Computed values

| Crystal | Symmetry | Case | Method | Remark | Result |
|---|---|---|---|---|---|
| PtAu | P4/mmm, no. 123 | SL with (m, n) = (1, 1) | PBE | - | V/N 17 A^3/atom |
| antiperovskite ZnCNi3 | - | - | r²SCAN | doubtful | average DOS within approximately ±0.4 eV of the Fermi level 0.620 states/eV per atom |